Calculated properties

PBEsol predicts that the (110) surface of NbTe4 (space group P4/mcc) (9.4 Å film) has a theoretical band gap of 0.0 eV. When bulk NbTe4 (P4/mcc) is measured, the band gap is 0 eV (metallic, no gap).